Compound & Case & Method & Length of the new B-Si bond in the product [Å] \\
\hline
H-covered Si(001)-2×1, strained by +1.5% in its plane & reaction BH3(g) + H* → BH2* + H2(g) (exchange with a surface group; the two bonds swap partners) at a surface Si atom, 2.44 nm² cell & r2SCAN+rVV10 & 1.92 \\